Computed values

With DFT-r2SCAN, we obtain for Ag at the fcc Cu Σ13 (320)[001] symmetric tilt boundary (solute replacing Cu at 2.7 Å from the GB plane, coverage of 1 atom per 0.69 nm²) (remark: this method missed its lab check) a segregation energy from a substitutional site in bulk Cu (negative if bound) of -0.17 eV.